HSE06 gives the (0001) surface of D019 Co3Pt in P63/mmc (4.1 Å film) a calculated band gap of 0.00 eV.
PBEsol gives the (010) surface of Al2NP in Cm (6.9 Å film) a calculated band gap of 1.68 eV.
PBEsol gives tetragonal PdHf4 in I4/mmm a calculated band gap of 0.00 eV.
HSE06 predicts that Cd8SO4SeTe2 in Pm has a calculated band gap of 0.00 eV.
HSE12 predicts that monoclinic Ni4Pt3Co2 in C2/m has a calculated band gap of 0.00 eV.
r²SCAN+rVV10 predicts that tetragonal RuW4Ta5 in P4/mmm has a calculated band gap of 0.00 eV.
HSE06 gives tetragonal Al3PAs2 in I-4m2 a calculated band gap of 2.14 eV.
r²SCAN+rVV10 predicts that a slab model of the (100) surface of SnPb2S3 (≈8-Å-thick layer, film plane {110} in the underlying cubic frame, outermost Pb exchanged for Cd) has a calculated band gap of 1.08 eV.
mBJ gives TaNbSbO7F in Amm2 a calculated band gap of 2.78 eV.
r²SCAN+SOC predicts that Au3Sn2Ge2 in C2/m has a calculated band gap of 0.00 eV.
PBEsol gives a slab model of the (010) surface of AuHfN (~10 Å thick, indexed on the ordered crystal's axes, outermost Au replaced by Ag) a calculated band gap of 0.00 eV.
PBEsol predicts that tetragonal ordered Cs1.5Na0.5S in P-4m2 has a calculated band gap of 1.65 eV.
r²SCAN predicts that Rh5Pt2 in I4/mmm has a calculated band gap of 0.00 eV.
r²SCAN predicts that the (10-10) facet of hexagonal BiPbK in P63mc (8.1-Å-thick slab) has a calculated band gap of 0.00 eV.
HSE06 gives the (11-20) surface of BaPtZnIn in R3m (4.5 Å film) a calculated band gap of 0.00 eV.
HSEsol predicts that orthorhombic ordered Mg0.4Zn0.4Cd0.2O in Imm2 has a calculated band gap of 2.71 eV.
r²SCAN predicts that the (001) facet of orthorhombic NiPt6Mn2 in Fmmm (11.6-Å-thick slab) (remark: not the ground state) has a calculated band gap of 0.00 eV.
HSE12 gives the (110) facet of tetragonal In4AgLa5 in P4/mmm (10.4-Å-thick slab) a calculated band gap of 0.00 eV.
HISS gives Zr4OsRu3Fe4Sn4 in P-43m a calculated band gap of 1.68 eV.
GW (G0W0 from HSE06) gives Ag2SiS3 in Cmc21 a calculated band gap of 2.80 eV.
HISS predicts that a slab model of the (110) surface of Ni4Pd (slab thickness ca. 9 Å, Miller indices {100} referred to the underlying cubic lattice) has a calculated band gap of 0.00 eV.
HSE06 predicts that monoclinic FeSrO2Cl in C2/m (remark: not the ground state) has a calculated band gap of 2.75 eV.
MS-PBEl gives tetragonal TiSrBaS4 in I4mm a calculated band gap of 0.15 eV.
HSEsol predicts that the (010) facet of triclinic CuClI in P-1 (11.7-Å-thick slab) (remark: doubtful: the run may have ended in a false, metastable or unconverged electronic or spin state) has a calculated band gap of 0.00 eV.
r²SCAN predicts that the (100) surface of Zr4TaC4 in I4/m (14.5 Å film) has a calculated band gap of 0.00 eV.
r²SCAN-L gives orthorhombic Sn4Rh in Ccce a calculated band gap of 0.00 eV.
HISS gives the (11-20) facet of hexagonal YFrO2 in P63/mmc (3.5-Å-thick slab) a calculated band gap of 4.23 eV.
HSE06 gives the (10-11) facet of rhombohedral Zr3O2 in R-3c (11.5-Å-thick slab) a calculated band gap of 0.00 eV.
HSE03 gives the (100) facet of tetragonal Al5Co2Ta in I4/mmm (7.8-Å-thick slab) a calculated band gap of 0.00 eV.
sX-LDA gives the (100) facet of orthorhombic ordered In0.6Al0.4P0.6As0.4 in Imm2 (4.1-Å-thick slab) a calculated band gap of 1.90 eV.
PBEsol gives rhombohedral BiLi2RbCl6 in R-3 a calculated band gap of 3.73 eV.
HSE06+D3 gives a two-dimensional crystal of orthorhombic AlGaS3 in Cmc21 (number of layers: 1) a calculated band gap of 3.98 eV.